Calculated properties

When gaseous Y(OH)(OiPr)2 (name: hydroxodiisopropoxoyttrium) is calculated with ωB97X-D3(BJ), the q_Hirshfeld(Y) is 0.96 e, the Hirshfeld (stockholder) charge of coordinated OH is -0.33 e and the Hirshfeld charge on each isopropoxo ligand is -0.31 e.
When the reaction AsH3(g) + Cl* → AsH2* + HCl(g) (exchange with a surface group; the molecule's H atom bonds to the surface group's Cl atom, and the rest of the molecule stays on the surface) at a surface Al atom on AlAs(110) slab, otherwise clean (a neighbouring As bears H, 1.36 nm² cell) is calculated with r²SCAN+rVV10 (remark: the saddle may be that of another motion), the ΔE_ZPE for the forward barrier from the adsorbed state is -0.04 eV and the ZPE(TS) − ZPE(separated reactants) is 0.02 eV.
When SiHI2 on Si-terminated CoSi2(111) with 1.8 preadsorbed PF3 per nm² (1.12 nm² cell) is calculated with RPBE//rev-vdW-DF2 (remark: the same calculation in rev-vdW-DF2 missed its lab check on clean surfaces), the formation energy relative to HI(g), SiH4(g) and H2(g) is -1.54 eV.
We ran DFT (r2SCAN) on iridium replacing silicon at the Frank partial dislocation bordering an inserted extra plane in cubic Si (space group Fd-3m) (Burgers vector 1/3⟨111⟩, line along ⟨110⟩, fault plane (111), core structure: 5/7 ring, with every atom fourfold, one defect per 15.4 Å of line) and found that its shortest interatomic distance to Ir at the core in charge state -1 is 2.34 Å, its Löwdin atomic charge of Ir at the dislocation core (defect charge state -1) is 0.22 e, its distance r from the core center, most stable site, charge state -1 is 0.6 Å and its excess Voronoi cell volume in the defect-free core at its preferred segregation site (charge state -1) is -2.9 %.
We ran DFT (r2SCAN) on interstitial H near the HfO2/Si(001) interface (0.1 Å into the amorphous HfO2 from interface 2, the lower (001) face of Si against HfO2, bonded to 2 Si at charge +1, bonded to 1 Si at charge -1) (remark: one site in one model; shallow levels aren't counted) and found that its most stable defect charge state with the Fermi energy at the top of the silicon valence band is 1 e and its equilibrium charge state at E_F = E_C in Si is -1 e.
When the reaction O-H* + TiCp(NMe2)3 → O-Ti(C5H5)(NMe2)2* + HNMe2 (first ligand exchange) on hydroxylated α-Al2O3(0001) surface bearing 15.3 bridging OH per nm² (1.37 nm² cell) is calculated with HSE06-D3(BJ)//r²SCAN+rVV10, the calculated band gap of the thin slab before the reaction step (surface states included) is 5.60 eV, the ε_HOMO of the starting slab relative to the vacuum level is -6.36 eV, the vacuum-aligned lowest empty level of the slab before the surface reaction is -0.76 eV and the calculated thin-slab band gap with surface states for the activated complex is 3.80 eV.
When solid Co(C8H15N2O)2 (C8H15N2O has SMILES CC([O-])=C(C)N=NC(C)(C)C) (molecular crystal, space group P21212, 6 formula units per primitive cell) is calculated with PBE0-D4//rev-vdW-DF2 (remark: the same calculation in rev-vdW-DF2 missed its lab check on differences between like compounds), the electronic sublimation energy (no vibrational corrections) is 107.5 kJ/mol, the heat of sublimation at 298 K (approximated as static energy − 2RT) is 102.5 kJ/mol and the D4 dispersion contribution to the static sublimation energy is 129.2 kJ/mol.
We ran HSE06//r²SCAN+rVV10 on the reaction H(surface) + 1/2 Cl2(g) → Cl(surface) + 1/2 H2(g) on 4H-SiC(000-1), with one H on each top C atom, after replacing 12.2 H per nm² by Cl (0.98 nm² cell) (remark: r2SCAN+rVV10 missed its lab check on metals; a rebuilt layer, which a real surface needn't reach; on the hexagonally stacked one of this polytype's two terraces) and found that its mean reaction energy between zero coverage and this coverage is 0.05 eV.
When AgLaP2Se6 (monolayer, CuInP2S6-type) (in a form with no polar shift, on the polar form's lattice) is calculated with DFT-PBEsol (remark: not checked against measurements), the total-energy difference E_tot − E_tot(polar) is 217.22 meV per 10-atom cell.
We ran G0W0@ωB97X-D3(BJ)//ωB97X-D3(BJ) on gaseous IrCp(CO)(OH2) (name: aqua(carbonyl)(cyclopentadienyl)iridium) (remark: not checked against measurements) and found that its ionization energy of occupied level 1, counted from the highest, degenerate levels grouped is 6.3 eV, its ionization energy of occupied level 2, counted from the highest, degenerate levels grouped is 7.4 eV, its ionization energy of occupied level 3, counted from the highest, degenerate levels grouped is 8.3 eV, its ionization energy of occupied level 4, counted from the highest, degenerate levels grouped is 8.8 eV, its ionization energy of occupied level 5, counted from the highest, degenerate levels grouped is 9.7 eV and its ionization energy of occupied level 6, counted from the highest, degenerate levels grouped is 10.1 eV.
When a Si atom occupying a Hf lattice site adjacent to a Si atom occupying a Hf lattice site in m-HfO2 (net spin 0 μB at charge 0 and 1 μB at charge -1) is calculated with HISS (remark: one charge is never the lowest (negative U); the host also self-traps holes; such values missed their lab check), the vertical emission energy for radiative hole capture at charge state -1 is 2.82 eV.
We ran r²SCAN-D4/SMD//B3LYP-D4 on Zr–N bond breaking by OH⁻(aq) in the Zr(OH)3-NHZr(OH)3 cluster model of an oxidized Zr nitride surface (3 further explicit waters, etchant at 1 mol/L, hydrolysis) (remark: this method missed its lab check; includes the metal's uptake of water; the metal may hold too few waters; forms with a further bridge, which can be much lower, were left out) and found that its ΔG(separated reactants → reactant complex) at 25 °C is -172.1 kJ/mol, its Gibbs free energy of activation for Zr–N bond cleavage at 25 °C relative to the separated reactants is -122.3 kJ/mol and its G(product complex) − G(separated reactants) at 25 °C is -210.3 kJ/mol.
We ran DFT (r2SCAN) on a Cr atom occupying a Ga lattice site in α-GaN (neutral, 3 unpaired electrons) and found that its smallest eigenvalue of the on-site force-constant matrix of Cr is 16.5 eV/Å², its Cr self-force constant in the principal direction of intermediate stiffness is 16.8 eV/Å² and its Cr self-force constant along the stiffest principal axis is 20.3 eV/Å².
We ran r²SCAN+rVV10 on rescaled rev-vdW-DF2 geometries on atomic H on the Ru(10-11) surface (1.5 H atoms/nm², most stable site) (remark: the same calculation in rev-vdW-DF2 missed its lab check on pure metals) and found that its chemisorption energy of hydrogen (reference: 0.5 H2 gas, exothermic negative) is -0.72 eV.
When the reaction W-O + NH3 → W-NH2 + H-O of one molecule with one W-O bond in amorphous phase of WO3 (at one 1.94 Å bond picked for a low transition state, with the attacked W bonded to 5 O, and the leaving O to 2 W at an angle of 105° to the bond) is calculated with r²SCAN on r²SCAN+rVV10 geometries (remark: barely checked against measurements; a learned potential made the glass; other bonds change too; its cells are open ones, with large voids; probably about 0.2 eV too low, to judge by coupled cluster on molecules; the search is unsure in glasses with a metal), the activation energy E_a from the lowest-energy pre-reaction state at the bond is 1.14 eV.
When the product complex of the gas-phase abstraction Ru(CH2CHCHCH2)(PhEt) + O → Ru(cyclo[C(CHCH3)CHCHCHCHCH])(CH2CHCHCH2) + OH (triplet; PhEt: ethylbenzene) is calculated with ωB97X-D3(BJ), the entropy relative to the separated reactants at 298 K and 1 bar is -105.6 J/(mol K), the Ru–O distance for the extra bond between the two reactants is 1.93 Å, the Ru-O Mayer bond order (extra bond between the reactants) is 0.85, the Hirshfeld fragment charge (first reactant) is 0.42 e and the sum of atomic spin populations over the first reactant is 1.79.